Formula  Space group  System  Theory  Remark  Result
tetragonal CsK2CoO2  No. 139  neutral vacant Cs site, 30-atom cell  r2SCAN+rVV10  -  M_tot per cell 11 Bohr magnetons; maximum site-projected spin moment 1.881 Bohr magnetons
InGaSe2  P-6m2  Mg substituting for Ga (next to 1 In and 3 Se), 1 in 12  GAM  doubtful: the moment doesn't fit the electron count, so bands are partly filled on this k-mesh  M_tot per cell 0.556 Bohr magnetons; maximum site-projected spin moment 0.073 Bohr magnetons
γ-TeO2  -  P replacing O (next to 1 Te), 6.25% P  PBEsol  -  M_tot per cell 1 Bohr magnetons; maximum site-projected spin moment 0.470 Bohr magnetons
TlBr  Cmcm  neutral Br vacancy, 24-atom cell  SCAN  -  M_tot per cell 0.907 Bohr magnetons; maximum site-projected spin moment 0.083 Bohr magnetons
alpha-PbO  P4/nmm  Ru substituting for Pb, 1 in 16  r2SCAN+rVV10  -  M_tot per cell 2.005 Bohr magnetons
In8As3Sb5  R3m  neutral In vacancy (site 6 of 8), 48-atom cell  B3LYP  doubtful: the moment doesn't fit the electron count, so bands are partly filled on this k-mesh  M_tot per cell 1.5 Bohr magnetons; maximum site-projected spin moment 0.093 Bohr magnetons
BeBr2  Ibam  Se substituting for Br, 12.5% Se  r2SCAN+rVV10  -  M_tot per cell 1 Bohr magnetons; maximum site-projected spin moment 0.509 Bohr magnetons
spinel GeCu2O4  I41/amd  Si substituting for Ge, 1 in 4  SOGGA  -  M_tot per cell 0.000 Bohr magnetons; maximum site-projected spin moment 0.561 Bohr magnetons
rhombohedral La2FeAlO6  No. 148  neutral antisite Fe on the Al sublattice, 40-atom cell  PBEsol  not the ground state  M_tot per cell 21 Bohr magnetons; maximum site-projected spin moment 3.880 Bohr magnetons
tetragonal BaO2  No. 139  Al replacing O, 1 in 32  DD-r2SCANH  -  M_tot per cell 1 Bohr magnetons; maximum site-projected spin moment 0.048 Bohr magnetons
In4GaN5  R3m  neutral F interstitial, 30-atom cell  r²SCAN  -  M_tot per cell 1 Bohr magnetons; maximum site-projected spin moment 0.721 Bohr magnetons
cubic Cs2LuAgCl6  No. 225  neutral vacant Cs site, 40-atom cell  PBEsol  -  M_tot per cell 1 Bohr magnetons; maximum site-projected spin moment 0.109 Bohr magnetons